Calculated properties

r2SCAN+rVV10 predicts that the reaction [C5H7O2]* + MoO2Cl2 → Cl* + [C5H7O2]MoO2Cl* at a full inhibitor layer of acetylacetone (enol) (bound by Hacac + OH* → C5H7O2* + H2O; 2.0 per nm²), less one molecule per cell, on amorphous TiO2 with 4.1×10¹⁴ OH/cm² (in-plane cell area 1.46 nm²) (remark: one patch of a glass that a learned potential made) has a transition-state Mo–O distance (reacting atoms) of 1.99 angstrom, a transition-state Cl–Ti distance (reacting atoms) of 2.35 angstrom, a transition-state Mo–Cl distance (reacting atoms) of 3.76 angstrom and a transition-state O–Ti distance (reacting atoms) of 3.65 angstrom.

r2SCAN+rVV10 gives the reaction [C4H7O2]* + Mo(CO)6 → [C4H7O2]Mo(CO)5* + CO at a full inhibitor layer of butanoic acid (bound by nPrCOOH + OH* → C4H7O2* + H2O; 3.4 per nm²), less one molecule per cell, on amorphous SiO2 with 4.1×10¹⁴ OH/cm² (in-plane cell area 1.45 nm²) (remark: an unconfirmed saddle; one patch of a glass that a learned potential made; the slab has a lower form) a transition-state Mo–O distance (reacting atoms) of 2.69 angstrom and a transition-state Mo–C distance (reacting atoms) of 2.85 angstrom.

r2SCAN+rVV10 predicts that the reaction MoCl5 → MoCl4* + Cl* at a full inhibitor layer of hexanethiol (bound by HexSH + OH* → C6H13S* + H2O; 4.5 per nm²), less one molecule per cell, on amorphous Al2O3 with 7.2×10¹⁴ OH/cm² (in-plane cell area 1.11 nm²) (remark: one patch of a glass that a learned potential made; the slab has a lower form) has a transition-state Mo–O distance (reacting atoms) of 2.04 angstrom, a transition-state Cl–Al distance (reacting atoms) of 2.56 angstrom, a transition-state Mo–Cl distance (reacting atoms) of 2.43 angstrom and a transition-state O–Al distance (reacting atoms) of 1.89 angstrom.

r2SCAN+rVV10 gives the reaction [C2H3O2]* + MoCl5 → Cl* + [C2H3O2]MoCl4* at a full inhibitor layer of acetic acid (bound by AcOH → C2H3O2* + ½ H2; 7.2 per nm²), less one molecule per cell, on clean Pt(111) (in-plane cell area 1.67 nm²) a transition-state Mo–O distance (reacting atoms) of 1.93 angstrom, a transition-state Mo–Cl distance (reacting atoms) of 2.42 angstrom and a transition-state Cl–Pt distance (reacting atoms) of 2.99 angstrom.

r2SCAN+rVV10 gives the reaction [C2H3O2]* + Mo(NMe2)4 → NMe2* + [C2H3O2]Mo(NMe2)3 (Mo(NMe2)4 = tetrakis(dimethylamido)molybdenum) at a full inhibitor layer of acetic acid (bound by AcOH + NH2* → C2H3O2* + NH3; 4.3 per nm²), less one molecule per cell, on amorphous Si3N4 with 4.3 NH2 and 4.3 NH per nm² (1.16 nm² cell) (remark: an unconfirmed saddle; one patch of a glass that a learned potential made; the slab has a lower form) a transition-state Mo–O distance (reacting atoms) of 3.62 angstrom, a transition-state N–Si distance (reacting atoms) of 2.76 angstrom, a transition-state Mo–N distance (reacting atoms) of 2.08 angstrom and a transition-state O–Si distance (reacting atoms) of 1.69 angstrom.

r2SCAN+rVV10 gives the reaction MoCl5 → MoCl4* + Cl* at a full inhibitor layer of aniline (bound by aniline + OH* → C6H6N* + H2O; 2.3 per nm²), less one molecule per cell, on hydroxylated monoclinic ZrO2(-111), with 4.5 bridging OH per nm² (1.33 nm² cell) a transition-state Mo–O distance (reacting atoms) of 1.93 angstrom, a transition-state Cl–Zr distance (reacting atoms) of 2.60 angstrom and a transition-state Mo–Cl distance (reacting atoms) of 3.37 angstrom.

r2SCAN+rVV10 predicts that the reaction [C2H3O2]* + MoO2Cl2 → Cl* + [C2H3O2]MoO2Cl* at a full inhibitor layer of acetic acid (bound by AcOH → C2H3O2* + ½ H2; 7.6 per nm²) on clean Ru(0001) (in-plane cell area 1.57 nm²) (remark: an unconfirmed saddle) has a transition-state Mo–O distance (reacting atoms) of 3.86 angstrom, a transition-state Mo–Cl distance (reacting atoms) of 2.92 angstrom, a transition-state Cl–Ru distance (reacting atoms) of 3.43 angstrom and a transition-state O–Ru distance (reacting atoms) of 2.11 angstrom.

r2SCAN+rVV10 gives the reaction MoO2(acac)2 → MoO(acac)2* + O* (MoO2(acac)2 = bis(acetylacetonato)dioxomolybdenum) at a full inhibitor layer of butanethiol (bound by BuSH → C4H9S* + ½ H2; 5.9 per nm²), less one molecule per cell, on clean Mo(110) (in-plane cell area 1.54 nm²) (remark: the inhibitors move aside, over an unknown barrier) a shorter of the two Mo-O distances involved in the reaction at the transition state of 2.05 angstrom and a longer reacting Mo–O bond distance at the saddle point of 2.88 angstrom.

r2SCAN+rVV10 predicts that the reaction MoCl5 → MoCl4* + Cl* at a full inhibitor layer of ethanol (bound by EtOH + OH* → C2H5O* + H2O; 5.9 per nm²), less one molecule per cell, on amorphous HfO2 with 6.7×10¹⁴ OH/cm² (in-plane cell area 1.19 nm²) (remark: one patch of a glass that a learned potential made) has a transition-state Mo–O distance (reacting atoms) of 2.84 angstrom, a transition-state Cl–Hf distance (reacting atoms) of 2.70 angstrom, a transition-state Mo–Cl distance (reacting atoms) of 3.89 angstrom and a transition-state O–Hf distance (reacting atoms) of 2.13 angstrom.

r2SCAN+rVV10 gives the reaction [C5H7O2]* + MoOF4 → F* + [C5H7O2]MoOF3* at a full inhibitor layer of acetylacetone (enol) (bound by Hacac → C5H7O2* + ½ H2; 2.7 per nm²) on bare W(110) (1.48 nm² cell) (remark: an unconfirmed saddle) a transition-state Mo–O distance (reacting atoms) of 2.26 angstrom, a transition-state Mo–F distance (reacting atoms) of 2.63 angstrom and a transition-state F–W distance (reacting atoms) of 2.15 angstrom.

r2SCAN+rVV10 gives the reaction [C5H7O2]* + MoCl5 → Cl* + [C5H7O2]MoCl4* at a full inhibitor layer of acetylacetone (enol) (bound by Hacac + OH* → C5H7O2* + H2O; 3.1 per nm²), less one molecule per cell, on amorphous Ta2O5 with 4.7×10¹⁴ OH/cm² (in-plane cell area 1.27 nm²) (remark: one patch of a glass that a learned potential made; the slab has a lower form) a transition-state Mo–O distance (reacting atoms) of 2.11 angstrom, a transition-state Cl–Ta distance (reacting atoms) of 2.61 angstrom, a transition-state Mo–Cl distance (reacting atoms) of 2.44 angstrom and a transition-state O–Ta distance (reacting atoms) of 2.73 angstrom.

r2SCAN+rVV10 predicts that the reaction [C2H3O2]* + MoOF4 → F* + [C2H3O2]MoOF3* at a full inhibitor layer of acetic acid (bound by AcOH → C2H3O2* + ½ H2; 5.6 per nm²) on bare TiN(100) (1.78 nm² cell) has a transition-state Mo–O distance (reacting atoms) of 2.86 angstrom, a transition-state F–Ti distance (reacting atoms) of 4.12 angstrom, a transition-state Mo–F distance (reacting atoms) of 1.89 angstrom and a transition-state O–Ti distance (reacting atoms) of 2.72 angstrom.